First-principles data

* Hf$_{2}$PtSe$_{10}$Sn$_{2}$ in Cm, ultrathin sheet, 1 monolayer: rVV10 electron affinity 5.09 eV
* ZrTi3Au4In8 in I4/mmm: vdW-DF2 (remark: doubtful: it includes the strain energy of another functional's geometry) ΔE$_{mix}$ vs. P4/mmm TiAuIn$_{2}$ and P4/mmm ZrAuIn$_{2}$ 2.137 meV/atom
* disodium peroxide (100) in Immm, d$_{slab}$ = 12.5 Å: rev-vdW-DF2 ionization potential 3.28 eV
* ordered FeGe$_{0.5}$Si$_{0.5}$ (110) in P4/mmm, d$_{slab}$ = 3.9 Å: GGA-PBEsol vacuum work function 4.76 eV